DFT results

## gaseous LaCp3, name: tris(cyclopentadienyl)lanthanum
r2SCAN-D4//ωB97X-D3(BJ) results
remark: not checked against measurements
vertical IE: 7.07 eV
ionization energy (adiabatic): 7.06 eV
vertical electron affinity EA_v: 0.41 eV
EA (adiabatic): 0.62 eV
negative-ion vertical detachment energy: 0.52 eV

## gaseous NiCl2(NHMe2), name: dichloro(dimethylamine)nickel
ωB97M-V//ωB97X-D3(BJ) results
remark: not checked against measurements; spin-contaminated
vertical IE: 9.86 eV

## gaseous PdCl, name: palladium monochloride
ωB97M-V//ωB97X-D3(BJ) results
remark: not checked against measurements
vertical IE: 9.83 eV
ionization energy (adiabatic): 9.80 eV
vertical electron affinity EA_v: 1.87 eV
EA (adiabatic): 1.92 eV
negative-ion vertical detachment energy: 1.95 eV

## gaseous Ir(CO)(PH3), name: carbonyl(phosphine)iridium
ωB97M-V//ωB97X-D3(BJ) results
remark: not checked against measurements
vertical IE: 7.65 eV

## gaseous BHBr2, name: dibromoborane
ωB97M-V//ωB97X-D3(BJ) results
vertical IE: 10.83 eV
ionization energy (adiabatic): 10.51 eV

## gaseous ZnCl(NH2), name: amidochlorozinc
PBE0-D3(BJ)//ωB97X-D3(BJ) results
remark: not checked against measurements
vertical IE: 9.64 eV
ionization energy (adiabatic): 9.29 eV
EA (adiabatic): 0.46 eV
negative-ion vertical detachment energy: 1.64 eV

## gaseous Ru(EtCp)Me(CO), name: carbonyl(ethylcyclopentadienyl)(methyl)ruthenium
B2GP-PLYP-D3(BJ)//ωB97X-D3(BJ) results
remark: not checked against measurements
vertical IE: 7.58 eV
ionization energy (adiabatic): 7.14 eV
vertical electron affinity EA_v: 0.91 eV
EA (adiabatic): 1.34 eV
negative-ion vertical detachment energy: 1.72 eV

## gaseous AuMe2(PMe3), name: dimethyl(trimethylphosphine)gold
ωB97M-V//ωB97X-D3(BJ) results
remark: not checked against measurements
vertical IE: 6.27 eV
ionization energy (adiabatic): 5.83 eV
vertical electron affinity EA_v: 0.46 eV
adiabatic EA (anion relaxes to weakly associated fragments): 2.03 eV
anion vertical detachment energy (anion consists of loosely bound fragments): 3.70 eV